Computed values

| compound | case | theory | remark | equilibrium defect charge state across the full band gap of Si$_{0.75}$Ge$_{0.25}$ [e] |
|---|---|---|---|---|
| O vacancy with added 2 F near the interface of SiO2 on Si0.75Ge0.25(001) strained to Si | 5.6 Å into the amorphous SiO2 from interface 1 | HISS | one site in one model; shallow levels aren't counted; its depth differs with its charge | 0.00 |